DFT results

Crystal; Symmetry; System; Method; Remark; Result
Ag2CaSrO4; P-1, no. 2; -; SevenNet-l3i5 (machine-learned potential); -; "shear modulus (Hill average) 34.70 GPa; Young's modulus (Hill average) 90.74 GPa; highest zone-centre vibration of the computed cell 484.2 cm⁻¹; energy of mixing from SrAgO2 and CaAgO2 in the C2/m structure 3.728 meV/atom; Poisson's ratio (Hill average) 0.307; longitudinal speed of sound in a polycrystal 4.699 km/s"
Zn4FeZr5; P4/mmm, no. 123; (110) surface plane, 9.2 Å thick film; r2SCAN; -; surface energy 1.8 J/m2
SrScSb; P4/nmm; (100) surface, 4.5 Å film; r²SCAN+SOC; -; electron affinity 2.8 eV
BiCoNb3; P2_1/m, no. 11; -; r2SCAN; -; volume 19 Å³/atom
Ag5Al6; C2/m; (100) surface, 9.3 Å film; HISS; doubtful: it includes the strain energy of another functional's geometry; surface energy 0.9 J/m2
Ga8ZnNi6; R-3, no. 148; (10-11) surface plane, 11.1 Å thick film; PBEsol; -; surface energy 1.8 J/m2
InPd8; I4/mmm, no. 139; (110) surface plane, 11.8 Å thick film; LDA; -; work function 5.3 eV
In2V3HfC2; P3m1, no. 156; -; HSE06; -; density of states within about 0.4 eV of the Fermi level 0.429 states/eV per atom
Pd3Pt12Cr; P4/mmm, no. 123; Fe(Pt) (site 2 of 5), 8.33% Fe doping; LDA; -; "density of states within about 0.4 eV of the Fermi level 1.215 states/eV per atom; spin polarisation near the Fermi level 10.04 %; net spin moment of the cell 7.285 μB; largest spin moment on one atom 3.273 μB"
Al8Cu2Co3; Cmmm, no. 65; (110) surface plane, 19.6 Å thick film; r2SCAN; -; work function 4.3 eV
Ta3Hf2; C2/m, no. 12; -; r2SCAN; -; formation energy 0.1 eV/atom
GaIn6; C2/m, no. 12; Mg(In) (next to 2 Ga and 10 In), site fraction 1/24; WC; -; density of states within about 0.4 eV of the Fermi level 0.396 states/eV per atom
Ti2MoAl3; Cmmm; (100) surface, 8.1 Å film; HSE12; -; calculated band gap 0.0 eV
Rh2B; Pnnm, no. 58; (001) surface plane, 6.3 Å thick film; HSE06; -; work function 4.9 eV
Ta3Sn; Pm-3n; Si substituting for Sn, 1 in 8; r2SCAN; -; "lattice constant a 5.271 Å; mean distance from the doped site to its 12 nearest neighbours 2.855 Å; change in volume per atom -1.234 %"
NiCo2Ru2Si10; C2/m, no. 12; -; rMS-RPBEl; -; density of states within about 0.4 eV of the Fermi level 0.274 states/eV per atom